Simulation summary

We ran rev-vdW-DF2 on the bond scission of adsorbed CHNC(CH₃)NC that gives CNC(CH₃)NC* and H* on ruthenium (101̄5) (remark: not checked against measurements) and found that its reaction energy with each species adsorbed separately is -0.46 eV.

We ran optB88-vdW//rev-vdW-DF2 on BBr(a) + H(a) → HBr(a) + B(a) on Mo(321) (remark: not checked against measurements) and found that its reaction energy with each species adsorbed separately is 1.74 eV.

When MoO(NH)(OH)Cl₂* → MoO(NH)Cl₂* + OH* on the Mo/N-terminated β-Mo₂N(001) surface is calculated with r2SCAN+rVV10//rev-vdW-DF2 (remark: this method puts whole depositions too far uphill), the reaction energy with each species adsorbed separately is -0.28 eV.

When the etch step (*O)3Si(OH) + HF(g) + H2O(g) → (*O)2SiF(OH) + *OH + H2O(g) (HF breaking the Si-O back bond, with H2O as the proton's relay) on amorphous SiO₂ surface with 1.4 free OH/nm² (at the Si atom initially coordinated to four O atoms at 1.62, 1.63, 1.65 and 1.66 Å, breaking the 1.66 Å bond, 1.45 nm² supercell) is calculated with HSE06-D3(BJ)//r2SCAN+rVV10 with a ωB97M-V cluster correction (remark: not checked against measurements; one patch of a glass that a learned potential made; one site of one small amorphous model; other bonds change too; the surface is metastable, as it has a lower form), the E_rxn (non-interacting products minus non-interacting reactants) is -2.01 eV and the desorption energy E_des of the volatile product is 0.60 eV.

When the formation of 2 NH₂* from N₂H₄* on Rh(111) with acac preadsorbed at an areal density of 1.3 nm⁻² (1.57 nm² cell, acac: acetylacetonate) is calculated with RPBE//rev-vdW-DF2 (remark: not checked against measurements), the reaction energy with each species adsorbed separately is -1.04 eV.

We ran optB88-vdW//r2SCAN+rVV10 on the reaction SiH2I2 → SiH2I* + I* at a full inhibitor layer of aniline (bound by aniline → C6H6N* + ½ H2; 5.4 per nm²), less one molecule per cell, on clean (111) surface of copper (cell footprint 1.48 nm²) (remark: not checked against measurements) and found that its energy of the adsorbed products relative to the separated reactants is 0.04 eV.

When the reaction Ti(Cp)* → Ti* + (Cp)* on Si/Ti-terminated C54-TiSi2(131) (axes a < b < c) is calculated with optB88-vdW//rev-vdW-DF2 (remark: this method puts whole depositions too far uphill), the reaction energy with each species adsorbed separately is 0.68 eV.

We ran HSE06-D3(BJ)//r2SCAN+rVV10 with a ωB97M-V cluster correction on the reaction H* + H* → H2(g) (recombinative desorption) at the two atoms of one dimer (Si-H and Si-H) on otherwise Cl-covered Si(001)-2×1 (2.36 nm² cell) (remark: not checked against measurements) and found that its ΔE_rxn (separated products) is 2.35 eV, its ΔE_r to the adsorbed product state, prior to desorption is 2.23 eV and its desorption energy E_des (gaseous product) is 0.12 eV.

We ran r2SCAN+rVV10//rev-vdW-DF2 on the reaction CH3NH2* → CH2NH2* + H* on W(110) (remark: not checked against measurements) and found that its reaction energy with each species adsorbed separately is -0.81 eV.

We ran optB88-vdW//rev-vdW-DF2 on the bond scission of adsorbed AlCl₃ that gives AlCl₂* and Cl* on iridium (111) (remark: this method puts whole depositions too far uphill) and found that its reaction energy with each species adsorbed separately is 0.04 eV.